{"compound": "Sb3AsTe6", "space_group": "R3m", "system": "(10-17) surface", "method": "r2SCAN+rVV10", "surface energy γ [J/m²]": 0.4}
{"compound": "ScNb3C4", "space_group": "Cmmm", "method": "r2SCAN", "crystal elongation from the Wulff construction": 1.03, "flatness of the Wulff construction": 1.01, "mean specific surface energy of the Wulff polyhedron [J/m²]": 1.544, "formation energy of a 5 nm nanoparticle [eV per atom]": -0.566, "Wulff crystal sphericity": 0.81}